Calculated properties

According to SG4, a neutral phosphorus vacancy defect (site 3 of 3) in La₆P₅S in C2/m (36 atoms/cell) has a density of states within about 0.4 eV of the Fermi level of 0.351 states/eV per atom.

At the DFT (PBEsol) level, BaSr2PbO5 in P-42m (remark: doubtful: the cell and its end members may not have kept one structure) shows an energy of mixing from Ba3PbO5 and Sr3PbO5 in the P-43m structure of 5.034 meV/atom.

At the DFT (PBEsol) level, a (100) slab of CoIr₂Ru in I4/mmm (film 7.5 angstroms in thickness) (remark: doubtful: the cells may be in different spin or electronic states, so their differences needn't come from the stated change) shows a net magnetic moment of 0.06 μB/atom.

According to TM, tantalum substituting for tungsten (site 1 of 2) in MoS₈SnW₂ in Pmm2 (1-in-4 replacement) has a density of states within about 0.4 eV of the Fermi level of 0.305 states/eV per atom.